DFT results

formula & space group & method & volume [A^3/atom] \\
\hline
CsSbSCl2 & Cm, monoclinic & r²SCAN+rVV10 & 33 \\